Within PBEsol, TaAl2Cu (P4/mmm) is found to have a lowest zone-center optical phonon frequency (negative if imaginary) of 129.2 cm-1, a 300 K lattice-scattering resistivity in the basal plane of 8.357 uOhm cm, a phonon contribution to the c-axis resistivity at room temperature of 6.622 uOhm cm, an electron-phonon mass enhancement parameter λ of 0.161 and an electron mean free path λ (300 K) of 21.32 nm.
Co1 Fe1 Nb1 Si1 (F$\bar{4}$3m) was studied in BEEF-vdW, where its lowest zone-center optical phonon frequency (negative if imaginary) equals 208.7 cm-1.
Within r²SCAN, Al1 Ga1 In4 P6 (P3m1) is found to have a lowest zone-center optical phonon frequency (negative if imaginary) of 38.08 cm-1, a κ$_l$,avg (300 K) of 31.93 W/(m K), an in-plane (⊥ c) lattice thermal conductivity at room temperature of 35.64 W/(m K) and an average κ$_L$ at room temperature (isotopically pure) of 32.20 W/(m K).
Cu4 Ir1 Ta1 (F$\bar{4}$3m) was studied in HSE06, where its lowest zone-center optical phonon frequency (negative if imaginary) equals 89.52 cm-1.
F1 I1 Sr1 (P4/nmm) was studied in r²SCAN, where its lowest zone-center optical phonon frequency (negative if imaginary) equals 56.29 cm-1, its mean electronic dielectric constant ε$_∞$ equals 3.233, its n$_{avg}$ (long-wavelength limit, mean over directions) equals 1.798 and its birefringence Δn (n$_e$ − n$_o$) equals -0.093.
Within r²SCAN, Nb1 Sb4 (C2/c) is found to have a lowest zone-center optical phonon frequency (negative if imaginary) of 55.40 cm-1.
Within rVV10, S5 Se1 Ta1 Zr2 (P3m1) is found to have a lowest zone-center optical phonon frequency (negative if imaginary) of 18.24 cm-1.
B2 Ga2 N3 Sb1 (R3m) was studied in MACE-MPA-0 (machine-learned potential), where its lowest zone-center optical phonon frequency (negative if imaginary) equals -135.7 cm-1.
Within PET-OMat-S (machine-learned potential), Cr1 F6 Hg1 (R$\bar{3}$) is found to have a lowest zone-center optical phonon frequency (negative if imaginary) of 69.57 cm-1.
Within r²SCAN+D3(BJ), Ga1 K1 S1 Se1 (R3m) is found to have a lowest zone-center optical phonon frequency (negative if imaginary) of 42.81 cm-1.
Within HSE03, ZrPtNi4 (F-43m) (at 5 GPa) is found to have a lowest zone-center optical phonon frequency (negative if imaginary) of 132.2 cm-1.
Pt2AuCu (P4/mmm) was studied in MACE-MPA-0 (machine-learned potential), where its lowest zone-center optical phonon frequency (negative if imaginary) equals 69.02 cm-1.
Within SevenNet-l3i5 (machine-learned potential), Ba1 Mg1 O8 Si2 Sr2 (P$\bar{3}$m1) (on the lattice of BaCa2MgSi2O8) is found to have a lowest zone-center optical phonon frequency (negative if imaginary) of 65.86 cm-1.
Within HSE06, Se1 V1 (P6$_3$/mmc) (-1% uniaxial strain along [0001]) (remark: not the ground state) is found to have a lowest zone-center optical phonon frequency (negative if imaginary) of 159.1 cm-1.
Within PBEsol, Ca4 O9 Ta2 (P6$_3$/m) is found to have a lowest zone-center optical phonon frequency (negative if imaginary) of -81.38 cm-1.
Within HSE12s, Ca1 Mg1 Si1 (F$\bar{4}$3m) is found to have a lowest zone-center optical phonon frequency (negative if imaginary) of 231.0 cm-1.
Within SevenNet-l3i5 (machine-learned potential), Cu2 Ti1 (Fd$\bar{3}$m) is found to have a lowest zone-center optical phonon frequency (negative if imaginary) of 59.54 cm-1.
Within MACE-MPA-0 (machine-learned potential), Cs6B2AsP3 (P1) is found to have a lowest zone-center optical phonon frequency (negative if imaginary) of 28.85 cm-1.
Within HISS, C15 TaV2 (Fd-3m) (-1% uniaxial strain along [110]) is found to have a lowest zone-center optical phonon frequency (negative if imaginary) of -86.13 cm-1.
Within PBEsol, Ca1 Mg2 Ni2 (I4/mmm) is found to have a lowest zone-center optical phonon frequency (negative if imaginary) of 124.0 cm-1, a 300 K lattice-scattering resistivity in the basal plane of 14.54 uOhm cm, a phonon contribution to the c-axis resistivity at room temperature of 6.763 uOhm cm, an electron-phonon mass enhancement parameter λ of 0.205 and an electron mean free path λ (300 K) of 13.60 nm.
Au3 In1 O6 Tl2 (C2/m) was studied in PBEsol, where its lowest zone-center optical phonon frequency (negative if imaginary) equals 29.38 cm-1.
Ag4 Nb1 (I4/m) was studied in r²SCAN, where its lowest zone-center optical phonon frequency (negative if imaginary) equals 112.7 cm-1.
Within r²SCAN, ordered NbAs$_{0.25}$P$_{0.75}$ (C2) (+1.5% biaxial strain in the (001) plane) is found to have a lowest zone-center optical phonon frequency (negative if imaginary) of 147.2 cm-1.
As1 In3 P2 (C222) was studied in PET-OMAD-S (machine-learned potential), where its lowest zone-center optical phonon frequency (negative if imaginary) equals 55.14 cm-1, its κ$_l$,avg (300 K) equals 30.27 W/(m K) and its average κ$_L$ at room temperature (isotopically pure) equals 30.37 W/(m K).